DFT results

Sr4Mg4GaSn3 (Pm); LAK; near-Fermi-level density of states (DOS, window half-width ≈ 0.4 eV) 0.300 states/eV per atom
TiTa2Nb5 (I4/mmm), Vac(Nb)⁰ defect (next to 8 Nb), 32-site supercell; HSE06; near-Fermi-level density of states (DOS, window half-width ≈ 0.4 eV) 1.194 states/eV per atom